Calculated properties

formula; system; method; remark; vertical level above valence band of monolayer WSe2 (charge +1 to +2) [eV]; configuration coordinate displacement ΔQ for the +2/+1 transition [amu^½ Å]
V_O near the interface of amorphous HfO2 deposited on monolayer WSe2; 6.3 Å deep in the a-HfO2 layer measured from interface 2, bonded to 3 Hf; HSE06+D3(BJ); "one site in one model; one charge is only metastable; the defect moves or rebonds away from this site; not converged with the cell's size; a lower structure may be missing; this method missed its lab check; includes rebonding"; -0.32; 29.4